DFT results

formula  symmetry  case  measured  method  remark  result
In4AsSb3  C2/m  (010) surface, 6.2 Å film  -  r2SCAN  -  E_surf 0.55 J/m^2
monoclinic Ga4Se3S  C2/m  -  -  LDA  -  orientationally averaged effective hole mass (harmonic average) 0.257 mₑ
monoclinic zirconium dioxide(001)  P21/c  slab thickness = 5.2 Å  ZrO2 (monoclinic, P21/c): mean surface energy 2.9 J/m² (surface enthalpy, hydrated surface, averaged over facets, calorimetry on nanoparticles)  rigid-ion Morse (force field)  -  E_surf 2.24 J/m^2
Y2CN2O2  P-3m1  (11-20) surface, 3.7 Å film  -  MACE-MPA-0 (machine-learned potential)  -  E_surf 0.88 J/m^2
tetragonal Ti4CoBi2(101)  I4/mcm  slab thickness = 8.7 Å  -  LDA  -  electron work function 4.02 eV
monoclinic TaPt3Ni  C2/c  -  -  SOGGA  doubtful: it includes the strain energy of another functional's geometry  formation energy from the elements -0.53 eV/atom
monoclinic Ag2Zn3Al2  C2/m  neutral Zn vacancy defect (next to 4 Ag, 3 Al and 5 Zn), 28-site supercell, all Δμ = 0 relative to the elemental phases  -  MACE-MPA-0 (machine-learned potential)  -  defect formation energy 0.22 eV
tetragonal ZrNi2Si2  I4/mmm  -  -  vdW-DF-C09  -  density of electronic states g(E) within roughly 0.4 eV on either side of the Fermi level 0.615 states/eV per atom
tetragonal BeCd3S4(100)  I-42m  slab thickness = 14.0 Å  -  HSEsol  -  ionization potential 6.78 eV
rhombohedral In2Ga2P3As  R3m  neutral antisite Ga on the In sublattice (site 2 of 4), supercell of 48 atoms  -  r2SCAN  -  avg. 1NN radial relaxation around the defect (+ outward, − inward) -0.146 Å; greatest distance moved by any host atom 0.184 Å
rhombohedral TiBiAl2O6  R3  neutral O vacancy defect (site 2 of 2), supercell of 40 atoms  -  r2SCAN+D3(BJ)  -  spin polarization P close to the Fermi level 98.46 %; net spin magnetic moment per cell 4 μ_B; largest local magnetic moment (spin contribution) 0.770 μ_B
Ag12In3Au  Fmm2  -  -  HSE06  doubtful: it includes the strain energy of another functional's geometry  formation energy from the elements -0.07 eV/atom
tetragonal BaAl2Sn2  I4/mmm  neutral Ba vacancy defect, supercell of 25 atoms  -  LDA  -  density of electronic states g(E) within roughly 0.4 eV on either side of the Fermi level 0.403 states/eV per atom
monoclinic TiSn2PtSe8  P2/m  neutral Se vacancy defect (next to 1 Sn and 2 Ti), 24-site supercell, all Δμ = 0 relative to the elemental phases  -  rev-vdW-DF2  doubtful: it includes the strain energy of another functional's geometry  defect formation energy 1.27 eV
Rh3Pt7  -  thin (100)-oriented layer, ~14 Å slab cut parallel to {110} of the cubic parent structure, with Au occupying the outermost Pt sites  -  PBEsol  -  average nearest-neighbour interatomic distance 2.694 Å; geometric thickness (center to center of the outermost atoms) 12.45 Å; nearest-neighbour distance from a substitution site to the rest of the slab 2.746 Å
Sc3ZnGa3Ge2  P-62m  (10-10) surface, 5.9 Å film  -  HSE06  -  electron work function 3.35 eV